[r²SCAN on HSE06 geometries] h-BN, Al-on-B substitution adjacent to a B antisite on the N site, at the measured lattice, charge +1, spin 1/2, about Cs symmetry, nucleus: N with 3 B at 1.40 to 1.46 Å, 2.71 Å from the atom with the most spin, mean of 2 alike: ¹⁴N quadrupole coupling constant e²qQ/h = 0.56 MHz, local spin population from Voronoi analysis = 0.041 electrons
[r²SCAN on HSE06 geometries] wurtzite AlN in P6₃mc, Au-on-Al substitution, charge +2, spin 1, about C3v symmetry, nucleus: N with 4 Al at 1.91 to 2.13 Å, 3.03 Å from the atom with the most spin: ¹⁴N quadrupole coupling constant e²qQ/h = 2.40 MHz, local spin population from Voronoi analysis = 0.019 electrons
[r²SCAN on HSE06 geometries] wurtzite GaN, Mn-on-Ga substitution adjacent to a N vacancy defect, charge +2, spin 3/2, about Cs symmetry, nucleus: N with 1 Mn at 1.91 Å and 3 Ga at 1.98 to 1.99 Å, 1.91 Å from the atom with the most spin (remark: may be spin-contaminated): ¹⁴N quadrupole coupling constant e²qQ/h = 0.95 MHz, local spin population from Voronoi analysis = -0.048 electrons
[r²SCAN on HSE06 geometries] beta-Si3N4 in P63/m, Bi on Si's site, charge -2, spin 1/2, about Cs symmetry, nucleus: N with 3 Si at 1.74 to 1.75 Å, 3.3 Å from the atom with the most spin, mean of 2 alike: ¹⁴N quadrupole coupling constant e²qQ/h = -2.36 MHz, local spin population from Voronoi analysis = 0.025 electrons